DFT results

Compound & Symmetry & Method & Remark & Energy of formation [eV/atom] \\
\hline
AlZn$_{2}$PdY$_{4}$ & R$\bar{3}$m & r2SCAN & - & -0.5 \\
Al$_{2}$NiLa & Cmcm & PBEsol & - & -0.6 \\
In2AlGaAs2Sb2 & Pm & LDA & - & -0.2 \\
Al$_{4}$Ir$_{2}$Rh & R$\bar{3}$m & SevenNet-l3i5 (machine-learned potential) & - & -0.9 \\
Ga$_{2}$MgSe$_{2}$Te$_{2}$ & C2 & r2SCAN & - & -0.8 \\
SrPd4In & F-43m & PET-OMat-S (machine-learned potential) & - & -0.5 \\
Pb$_{3}$GeO$_{4}$ & I4mm & PBEsol & doubtful: it relaxed to a cell whose proportions differ from the given one's by over 8% & -1.1 \\
Ag$_{2}$Cu$_{2}$MgSr & P$\bar{3}$m1 & PBEsol & - & -0.1 \\
TiPt5P & P4/mmm & optB88-vdW & - & -0.6 \\
BiBa & P$\bar{6}$m2 & r2SCAN & - & -1.1 \\
Zr5Cd & P4/mmm & PET-MAD-S 1.6 (machine-learned potential) & - & 0.0 \\
InAg$_{2}$ & Fd$\bar{3}$m & PBEsol & - & 0.0 \\
S$_2$SeSn$_2$TeZn$_2$ & Pm, No. 6 & LDA & - & -0.4 \\
SnIn$_{2}$CdO$_{6}$ & R$\bar{3}$ & optB88-vdW & doubtful: it includes the strain energy of another functional's geometry & -1.6 \\
BaTeSe$_{2}$ & P4mm & PET-OMAD-S (machine-learned potential) & - & -1.1 \\
Li2ZnSiS4 & I-42m & HSE06 & - & -1.1 \\
Ti$_{2}$ScB$_{4}$ & Immm & r2SCAN & - & -0.9 \\
NbHfLaO$_{6}$ & P$\bar{3}$1c & SevenNet-l3i5+D3(BJ) (machine-learned potential) & - & -3.2 \\
TlTi$_{2}$ & I4/mmm & MACE-MPA-0 (machine-learned potential) & - & 0.0 \\
GaB$_{4}$P$_{5}$ & R3m & r2SCAN & - & -0.3 \\
ZrNbCN & R3m & PBEsol & - & -1.2 \\
PbCaS$_{2}$ & C2/m & optB88-vdW & doubtful: it includes the strain energy of another functional's geometry & -1.6 \\
Pb$_{3}$SnGe$_{8}$ & Cm & HSE06 & - & 0.2 \\
V$_{2}$Nb$_{2}$TaN$_{5}$ & P3m1 & SevenNet-l3i5 (machine-learned potential) & - & -0.9 \\